Calculated properties

crystal  space group  case  functional  remark  result
an isolated pair of neutral Nb and Sb atoms  -  lowest electronic state found, relative to the separate atoms  scalar-relativistic CCSD(T)  not checked against measurements  V(r = 0.9 Å) 376.3 eV; V(r = 1 Å) 244.6 eV; V(r = 1.1 Å) 163.3 eV; V(r = 1.2 Å) 110.3 eV; V(r = 1.3 Å) 74.55 eV; V(r = 1.5 Å) 33.15 eV
a-Al₂O₃ (7.2 OH/nm²)  -  Si atom (bonded to 4 I, and to O of the surface) of intact adsorbed SiI4, coverage 0.90 per nm²  PBEsol ΔSCF on r2SCAN+rVV10 geometries  not checked against measurements; one small patch, and a learned potential made the glass; the surface is metastable, as it has a lower form; at best metastable, as a reacted form is lower  shift in Si 2p3/2 core ionisation energy relative to silicon attached to 4 I in SiI₄ gas -1.75 eV
InGaZnO₄  P2/m  W_In–N_O center, Ga and Zn ordered in rows, charge +2, on the In site with 6 O at 2.17 to 2.23 Å and the O site with 1 Ga at 1.94 Å and 3 In at 2.21 to 2.23 Å  DFT (r2SCAN)  -  O Bader charge (mean of 2 atoms, 2.2 Å from defect centre) -1.25 e; O Bader charge (mean of 2 atoms, 2.3 Å from defect centre) -1.23 e; In Bader charge (mean of 2 atoms, 2.7 Å from defect centre) 1.93 e; Bader effective charge of an individual Ga atom at a distance of 2.7 Å from the defect center 1.91 e; Bader effective charge of an individual O atom at a distance of 3.0 Å from the defect center -1.29 e; Bader effective charge of an individual O atom at a distance of 3.2 Å from the defect center -1.31 e
three-step thermal Rh ALD on Rh(111) (Rh(acac)(COD) → NH₃ → H₂)  -  doses: 10 Pa for 2 s then 100 Pa for 10 s then 100 Pa for 10 s, with 5 s purges, acac: acetylacetonate, cod: 1,5-cyclooctadiene  a mean-field microkinetic model on optB88-vdW//rev-vdW-DF2 (worse than guessing on published processes)  this model missed its lab check; the model has no sink for the precursor's carbon, so any that stays limits growth  onset temperature of the ALD window in a scan from 50 to 400 °C 400 °C